DFT results

orthorhombic LiIr$_{3}$ (Imm2, orthorhombic), orientation-averaged, single crystal, diffuse surface scattering (p = 0) by RPBE + a Boltzmann size-effect model (remark: not checked against measurements; its bulk resistivity comes from a calculation that missed its lab check) -> thin-film resistivity at 295 K and 5 nm thickness 28.0 micro-ohm cm, thin-film resistivity at 295 K and 10 nm thickness 23.3 micro-ohm cm, thin-film resistivity at 295 K and 20 nm thickness 20.9 micro-ohm cm, thin-film resistivity at 295 K and 50 nm thickness 19.6 micro-ohm cm